reaction Ru(C6H6)(chd)* → Ru(cyclo[CCHCHCHCHCH])(chd)* + H* on Ru(0001), chd: 1,3-cyclohexadiene by rev-vdW-DF2 -> C–H distance in the transition state, breaking bond 1.52 Å, ν$_{imag}$ of the transition state (magnitude, slab frozen) 812 1/cm, transition-state net Bader charge of the adsorbate -0.14 e, zero-point energy correction to the forward activation energy -0.13 eV
bare m-HfO$_2$($\bar{1}$11) surface, recoil ejection of O from the surface, kick along the outward normal to the O atom, which has 3 O-Hf bonds to the surface and lies 0.46 Å below the highest atom, 1.31 nm² cell at 0 K by PBEsol on r2SCAN geometries (remark: not checked against measurements) -> frozen-geometry removal energy E$_{rem}$ of neutral O 9.99 eV
InGaZnO4 in P2/m, vacancy of In next to a vacancy of O, Ga and Zn ordered in rows, charge -1, on the O site with 1 Zn at 1.98 Å and 3 In at 2.15 to 2.17 Å and the In site with 6 O at 2.15 to 2.21 Å by r2SCAN -> net atomic charge from Bader analysis for one O atom 2.4 Å from the center of the defect -1.26 e, net atomic charge from Bader analysis for one O atom 2.5 Å from the center of the defect -1.26 e, ⟨q$_{Bader}$⟩ over 2 In atoms at 2.7 Å from the defect centre 1.87 e, ⟨q$_{Bader}$⟩ over 2 O atoms at 2.8 Å from the defect centre -1.29 e, net atomic charge from Bader analysis for one O atom 2.9 Å from the center of the defect -1.29 e, net atomic charge from Bader analysis for one Zn atom 2.9 Å from the center of the defect 1.27 e
amorphous Al2O3 with 7.2 F per nm², Al atom (bonded to 3 Cl, and to F of the surface) of intact adsorbed AlCl3, coverage 0.90 per nm² by PBEsol ΔSCF on r2SCAN+rVV10 geometries (remark: its lab check passed, but had no case like this; one small patch, and a learned potential made the glass; the surface is metastable, as it has a lower form; a bond of the surface opens) -> E$_B$(Al 2p3/2) − E$_B$(substrate Al 2p3/2) 0.51 eV
gaseous TiH3⁻, triplet, anion of: titanium trihydride by ωB97M-V//ωB97X-D3(BJ) (remark: the singlet is spin-contaminated, so the true gap is probably about twice this) -> singlet–triplet electronic energy gap (E$_S$ − E$_T$) 0.32 eV
amorphous Si3N4 with 4.3 NH2 and 4.3 NH per nm², carrying the product of Mo(C6H6)2 → Mo(C6H6)* + C6H6, reaction Mo(C6H6)* + H2 → MoH(C6H6)* + H* (with that H on an atom that held the fragment, with further changes of bonds), 1.16 nm² cell by r2SCAN+rVV10 (remark: one patch of a glass that a learned potential made; the precursor's own reaction is doubtful; the slab has a lower form) -> H–N separation at the saddle point for the bond that forms 1.23 Å, Mo–H separation at the saddle point for the bond that forms 1.76 Å, transition-state distance of the cleaved H-H bond 1.24 Å, lower bound on the imaginary frequency of the transition state 965 1/cm, ΔE$_{ZPE}$ of the transition state with respect to the isolated reactants 0.05 eV
wurtzite gallium nitride in P6$_3$mc, complex of hydrogen at an interstitial site and scandium substituting for gallium ($\mathrm{H_{i}}$–$\mathrm{Sc_{Ga}}$), net spin 1 μB at charge 0 and 0 μB at charge -1 by DD-r2SCAN (remark: one charge is never the lowest (negative U); the pair isn't bound at some charges; such values missed their lab check) -> emission bandwidth at 0 K for electron capture by a center of charge 0 0.58 eV, PL FWHM (0 K, hole capture, initial charge -1) 0.42 eV
bare RuAl(110), C atom (in C14H17Ru; bonded to H and 2 C, and to 2 Ru of the surface) of reacted Ru(EtCp)2 (split into C14H17Ru (on Al and Ru) and H (on Ru)), coverage 1.00 per nm² by RPBE ΔSCF on r2SCAN+rVV10 geometries (remark: not checked against measurements; other products may be lower) -> C 1s BE shift from Ru(EtCp)2 vapor (reference atom: C bonded to H, 2 C and Ru, with heavy neighbors at 1.43, 1.43 and 2.18 Å), with the work function of the surface before adsorption added -0.55 eV
ZnO (space group P63mc) doped with 2.6×10²¹ cm⁻³ Ti (6.25% of the Zn sublattice), periodic array of neutral dopants, at the undoped r2SCAN lattice, no spin-orbit coupling by TASK on r2SCAN geometries (remark: not checked against measurements; dopant states pin the Fermi level, so the carrier count is an estimate) -> mean energy of the lowest majority-spin Ti d level in the conduction band (above the valence band edge) 3.57 eV, bottom of the lowest majority-spin Ti d level in the conduction band (above the valence band edge) 3.41 eV, top of the lowest majority-spin Ti d level in the conduction band (above the valence band edge) 3.67 eV, occupation of the lowest conduction-band Ti d level in the majority spin channel 55 %, share on Ti of the lowest majority-spin Ti d level in the conduction band 83 %
rocksalt magnesium oxide, antimony substituting for magnesium (SbMg), charge +1 by PBEsol (partly with r2SCAN force constants) + T-matrix (remark: not checked against measurements; the defect's scattering is probably a little low; a weak resonance can come from the cell's size) -> phonon-scattering resonance frequency f$_{res}$ 4.0 THz
B4 zinc oxide, copper substituting for zinc (CuZn) by r2SCAN with HSE06 band edges (remark: a charge may not be stable; this method missed its lab check) -> minimum stable charge q$_{min}$ -1 e
S substituting for Ni at the coincidence interface of NiAl(110) with Ta-terminated WC-type TaN(0001), one solute atom per 1.51 nm², matched at 13:20 surface cells, rotated by 16.1°, TaN strained by 1.5% and -0.6% by r2SCAN (remark: this method missed its lab check; an idealized interface, with no sites tried inside the TaN; the host has moments that may be an artifact; the conductor would break within itself first) -> free-surface minus interface segregation energy per solute atom (Rice-Wang, negative = embrittling), with the solute on the NiAl fracture surface -1.40 eV, ΔW$_{sep}$ (solute on the NiAl fracture surface) -0.15 J m⁻²
w-CuI with a 180° domain wall on (31$\bar{4}$0), an IDB* with a kink every 3½ cells, whose step moves those kinks, at +3% biaxial strain across the polar axis by r2SCAN (remark: not checked against measurements) -> domain wall energy per unit area 43.9 mJ/m², ΔE‡ for a one-step displacement of the whole domain wall, per wall area 23.4 mJ/m², ΔP (across the wall) 48.7 μC/cm²
unimolecular decomposition of V(O)H(g) to VO(g) and H(g) by PBE0-D3(BJ)//ωB97X-D3(BJ) (remark: not checked against measurements) -> bond cleavage energy at 0 K 2.30 eV
elementary step *HI + *O → *OH + *I on the Ni-terminated (100) surface of δ-phase Ni$_2$Si (b < a < c setting) by rev-vdW-DF2 (remark: not checked against measurements) -> reaction energy at infinite separation of the adsorbed species -1.62 eV
gaseous Si(SiH3)F2⁺, singlet, cation of: difluoro(silyl)silicon by ωB97X-D3(BJ) -> Hirshfeld atomic charge of central Si 0.78 e, silyl Hirshfeld charge 0.42 e, per-atom F Hirshfeld charge -0.10 e
electron-induced loss of a singly charged oxygen cation from gas-phase SOF leaving neutral SF and 2 free electrons by r2SCAN-D4//ωB97X-D3(BJ) (remark: not checked against measurements) -> E$_{th}$ (thermochemical, 0 K) 19.30 eV
Ag adatom on free-standing 1H-MoS$_2$ monolayer with a MoS_6 vacancy, one Mo removed with all six nearest S by RPBE on r2SCAN+rVV10 geometries (remark: the same calculation in r2SCAN+rVV10 missed its lab check; the empty opening is metastable) -> −ΔE$_{ads}$ at the most stable site, relative to the free atom 3.65 eV, energy at the most stable site relative to an adatom on the pristine sheet -3.49 eV
bare (010)-oriented β-Ga$_2$O$_3$ surface, surface Ga atom (bonded to 3 O, and to O of the adsorbate; 0.1 Å above the adsorbate-free surface's top heavy atom) beside reacted acetylacetone (enol) (split into C5H7O2 (on Ga) and H (on O)), coverage 0.73 per nm² by PBEsol ΔSCF on r2SCAN+rVV10 geometries (remark: its lab check passed, but had no case like this; the surface is metastable, as it has a lower form; its calibration, in a metal, may not carry over; other products may be lower) -> binding energy E$_b$ of the gallium 2p3/2 level with respect to the vacuum level of the surface without adsorbates (calibrated to one measured line) 1123.59 eV
gaseous ScH2, name: scandium dihydride by ωB97M-V//ωB97X-D3(BJ) (remark: spin-contaminated) -> energy change of the anion on relaxation from the neutral geometry -0.01 eV
amorphous 1:3:2 indium-gallium-zinc oxide, O atom (bonded to 1 In, 2 Ga and 1 Zn; 3.34 Å from the defect) at an O vacancy holding two H (charge +2; as one H on metal and a hydroxyl; the missing O was bonded to 1 Ga and 3 Zn; nearest metals Ga at 1.7 Å, Zn at 2.1 Å, Zn at 2.2 Å, Zn at 2.7 Å and Ga at 3.0 Å) by r2SCAN (remark: not checked against measurements; a learned potential made the glass; includes a lasting rearrangement of the glass; without the cell's charged background, about 0.2 eV higher per unit of positive charge; with the core hole its sign may differ) -> O 1s BE shift (initial state only) vs. mean O BE of the defect-free film 0.51 eV, ΔE$_B$(O 1s, initial state) with respect to the same site in the defect-free cell 0.12 eV
the gas-phase dissociative ionization e⁻ + SnEt3Cl → SnEt2Cl + C2H5⁺ + 2 e⁻ by PBE0-D3(BJ)//ωB97X-D3(BJ) (remark: not checked against measurements) -> E$_{th}$ (thermochemical, 0 K) 10.78 eV
CH$_2$CHCH$_2$_ad → CH$_2$CHCH_ad + H_ad on PtSi (011) (Si-terminated, axes b < a < c) by harmonic transition-state theory on rev-vdW-DF2 (remark: this method missed its lab check on barriers) -> log10 of the rate constant of the forward reaction in s⁻¹ at 200 °C 3.0, log10 of the rate constant of the forward reaction in s⁻¹ at 300 °C 4.8, log10 of the rate constant of the forward reaction in s⁻¹ at 400 °C 6.1, log10 of the reverse reaction rate per site in s⁻¹ at unit coverages and 300 °C 0.5
bare TiSi$_2$ (C54) (001), dicarbonyl(cyclopentadienyl)(ethyl)ruthenium adsorbed, 1.57 nm² cell, gas at 10 Pa by transition-state theory on optB88-vdW//r2SCAN+rVV10 (remark: not checked against measurements; includes a rearrangement of the surface; the adsorbed molecule has a nearly broken bond; the slab has a lower form) -> log10 of the equilibrium site occupancy (fraction of sites) by the intact molecule at 250 °C, neglecting reactions 0.0